Simulation summary

Y₂BiSe (space group #194), compare: mixture by PBEsol => band gap calculated with the PBEsol functional 0.00 eV
spinel Si₃N₄, compare: structure by PBEsol => band gap calculated with the PBEsol functional 3.29 eV; vs experiment: band gap 4.8 eV (c (cubic))
Cu3CdAs4 (space group I-42m), compare: mixture by PBEsol => band gap calculated with the PBEsol functional 0.00 eV
HfZr₂Se₄ (space group #58), compare: mixture by PBEsol => band gap calculated with the PBEsol functional 0.00 eV
Sc₂S₃ (space group #148), compare: structure by PBEsol => band gap calculated with the PBEsol functional 1.31 eV; vs experiment: Sc2S3 (Fddd): band gap 2.8 eV